Calculations on a sheet of Sb2SSeTe (R3m) (3 layers) with LDA (remark: doubtful) yield a vacuum work function of 4.40 eV.
Calculations on a β1-ZnNi(110) slab (7.5 Å thick layer) with RPBE yield a vacuum work function of 4.33 eV.
Calculations on the (11-20) surface of CoPd (P-6m2) (9.3 Å film) with PBE yield a vacuum work function of 4.32 eV.
With PBEsol, we obtain for a rhombohedral BiPt₂Lu₂Sb(112̄0) slab (R3m, no. 160) (6.9 Å thick layer) a vacuum work function of 3.98 eV.
With vdW-DF-cx, we obtain for a thin film exposing the (010) face of MnNb (slab thickness ca. 11 Å, Miller indices {110} referred to the underlying cubic lattice) a vacuum work function of 4.22 eV.
With PBEsol, we obtain for a thin film exposing the (112̄0) face of molybdenum mononitride (MoN) (about 9 Å thick, with tungsten in place of the outermost molybdenum) a vacuum work function of 4.72 eV.
With PBE, we obtain for a tetragonal Pb₄Pt(101) slab (P4/nbm, no. 125) (4.4 Å thick layer) a vacuum work function of 3.87 eV.
Calculations on the (100) surface of T′-La2CuO4 (I4/mmm) (7.9 Å film) with PBEsol yield a vacuum work function of 4.62 eV.
Calculations on the (100) surface of CaZrAl2Pb2 (I4mm) (6.4 Å film) with PBEsol yield a vacuum work function of 3.38 eV.
Calculations on a thin film exposing the (110) face of tin monoselenide (SnSe) (~11 Å thick) with LDA (remark: doubtful: the k-mesh, or the interpolation on it, may be too coarse) yield a vacuum work function of 4.27 eV.
Calculations on a hexagonal ZrAl(112̄0) slab (P6̄m2, no. 187) (9.2 Å thick layer) with r2SCAN yield a vacuum work function of 3.07 eV.
Calculations on a (101̄0) slab of hexagonal tungsten mononitride (WN) (P6₃/mmc, no. 194) (4.9 Å thick layer) with PBEsol yield a vacuum work function of 4.94 eV. In the lab, WN (phase not stated) shows a work function of 5 eV.
Calculations on a D022 titanium trialuminide(100) slab (5.8 Å thick layer) with LDA yield a vacuum work function of 4.42 eV.
With PBEsol, we obtain for a two-dimensional crystal of WTaTe₂S₂ a vacuum work function of 4.90 eV.
With PBE, we obtain for a thin film exposing the (0001) face of Mo₅W₂ (slab thickness ca. 13 Å, Miller indices {111} referred to the underlying cubic lattice) a vacuum work function of 3.96 eV.
With WC, we obtain for an orthorhombic In₂PtSr(001) slab (Cmcm, no. 63) (3.9 Å thick layer) a vacuum work function of 3.44 eV.
Calculations on the (110) surface of NbAs (I41md) (6.1 Å film) with PBE yield a vacuum work function of 3.79 eV.
With r2SCAN, we obtain for a thin film exposing the (111) face of copper (Cu) (about 10 Å thick, with antimony in place of the outermost copper) a vacuum work function of 3.51 eV.
Calculations on a rhombohedral BeGeAs₂(112̄0) slab (R3m, no. 160) (5.7 Å thick layer) with LDA yield a vacuum work function of 5.53 eV.
With r2SCAN, we obtain for a hexagonal ordered Ta₀.₅Nb₀.₅C(112̄0) slab (P6̄m2, no. 187) (5.5 Å thick layer) a vacuum work function of 4.01 eV.
Calculations on the (11-20) surface of ScNbC2 (R-3m) (6.4 Å film) with PBEsol yield a vacuum work function of 3.40 eV.
Calculations on an orthorhombic ordered W₀.₅Mo₀.₅(100) slab (Cmmm, no. 65) (7.9 Å thick layer) with PBEsol yield a vacuum work function of 4.15 eV.
Calculations on the (100) surface of SrScSi4 (I-4m2) (8.4 Å film) with LDA yield a vacuum work function of 3.56 eV.
Calculations on an orthorhombic CuAl₂(010) slab (Cmcm, no. 63) (17.5 Å thick layer) with PBE yield a vacuum work function of 4.39 eV.
With r2SCAN+rVV10, we obtain for a cubic NiAl₃(111) slab (Pm3̄m, no. 221) (11.1 Å thick layer) a vacuum work function of 4.17 eV.
Calculations on an orthorhombic ordered Hf₀.₅Ti₀.₅Si(010) slab (Pmc2₁, no. 26) (10.2 Å thick layer) with PBEsol yield a vacuum work function of 3.99 eV.
Calculations on a (110) slab of galena (lead(II) sulfide) (6.3 Å thick layer) with PBEsol yield a vacuum work function of 4.29 eV. In experiments on PbS (Fm-3m), the work function is 4.8 eV.
Calculations on the (110) surface of YInN2 (P4/mmm) (7.2 Å film) with vdW-DF-cx yield a vacuum work function of 3.70 eV.
With LDA, we obtain for a thin film exposing the (001) face of nickel monosilicide (NiSi) (about 8 Å thick, with germanium in place of the outermost silicon) a vacuum work function of 4.48 eV.
Calculations on a tetragonal Al₄Ni₃Pt(110) slab (P4/mmm, no. 123) (6.1 Å thick layer) with LDA yield a vacuum work function of 4.83 eV.
Calculations on the (100) surface of Mn2InB2 (Cmmm) (7.2 Å film) with PBEsol (remark: doubtful) yield a vacuum work function of 4.61 eV.
Calculations on a thin film exposing the (101̄0) face of Mo₂Nb (t_film ≈ 12 Å, surface ∥ parent {211}_cubic, outermost Mo → Ta) with LDA yield a vacuum work function of 3.57 eV.